1. interfacial diffusion of H at the Rh(111)/Ti(0001) coincidence interface, matched at 16:13 surface cells, rotated by 13.9°, Ti strained by 1.6% and 1.6%: DFT (r2SCAN) (remark: this method missed its lab check; an idealized interface; the defect probably lies lower away from the interface; a lower state lies just beyond the searched zone) excess energy of H on an interstitial site over the most favorable H configuration there 0.00 eV